Calculations on β-indium(II) selenide (P63/mmc, hexagonal) (+1.2% [1-100]/[11-20] shear strain) with r²SCAN+D3(BJ) yield an E_strained − E_unstrained of 0.312 meV/atom and a τ of 0.282 GPa.

Calculations on tetragonal CrRhPd6 (P4/mmm, tetragonal) with SevenNet-l3i5 (machine-learned potential) yield a formation energy of 0.0 eV atom⁻¹.

With rev-vdW-DF2, we obtain for monoclinic Tl2SnF2Cl4 (C2/m, monoclinic) ((001) biaxial strain, ε = -1%) an electron effective mass of 0.80 mₑ.

Calculations on monoclinic AgCuHgSnSe4 (C2, monoclinic) with MS0 yield a calculated band gap of 0.0 eV.

With DFT (PBEsol), we obtain for Sr4CrFeO6 (C2/m) a net magnetic moment μ of 0.1 μB/atom.

Calculations on orthorhombic Ga2AlAsP2 (C2221, orthorhombic) with DFT (r2SCAN) (remark: without LO-TO splitting) yield an ω_max(Γ) of 438 cm⁻¹.

With PBEsol+U, we obtain for tetragonal Mg2GdAu (I4/mmm, tetragonal) a net magnetic moment μ of 0.0 μB/atom.

Calculations on trigonal Hf2VS2Se4 (P-3m1, trigonal) ([0001] axis strained uniaxially by +0.8%) with rVV10 yield an average DOS within approximately ±0.2 eV of the Fermi level of 0.255 states/eV per atom, a spin polarization ratio near the Fermi energy of 77.68 %, a max. atomic spin moment m_s of 1.252 Bohr magnetons, an E_strained − E_unstrained of 0.150 meV/atom and an applied uniaxial stress (σ > 0 for tension) of 0.293 GPa.

Calculations on Ti3Mo3C4 (P3m1) with DFT (r2SCAN) yield an average DOS within approximately ±0.2 eV of the Fermi level of 0.688 states/eV per atom.

Experimentally, unstrained V3Au (A15, Pm-3n) has a band gap of 0 eV (a metal, no gap). Calculations on A15 V3Au ((111) biaxial strain, ε = +1.5%) with hybrid DFT (HSE06) yield a calculated band gap of 0.0 eV.

Calculations on tetragonal Ta2Se (P4/nmm, tetragonal) ((001) biaxial strain, ε_∥ = -3%, ε_⊥ = 0) with DFT-LDA yield an average DOS within approximately ±0.2 eV of the Fermi level of 0.727 states/eV per atom.

With DFT (r2SCAN), we obtain for rhombohedral Ir3PtAl4 (R-3m, rhombohedral) a formation energy of -1.0 eV atom⁻¹.

With hybrid DFT (HSE06), we obtain for BaMg2P2 (I4/mmm) a cell length a of 4.222 Å, a unit cell dimension c of 13.39 Å, a crystallographic density D_x of 3.448 g/cc and an average nearest-neighbor distance ⟨d_NN⟩ of 2.767 Å.

With MACE-MPA-0 (machine-learned potential), we obtain for rhombohedral V3CoNi3Si5 (R3m, rhombohedral) (remark: without LO-TO splitting) an ω_max(Γ) of 330 cm⁻¹.

Calculations on monoclinic Ga4AlBN4Sb2 (Cm, monoclinic) with hybrid DFT (HSE06) yield a calculated band gap of 0.0 eV.

Calculations on orthorhombic Ti5VSn2O2 (Amm2, orthorhombic) (under 9 GPa pressure) with rMS-RPBEl yield an average DOS within approximately ±0.2 eV of the Fermi level of 0.626 states/eV per atom.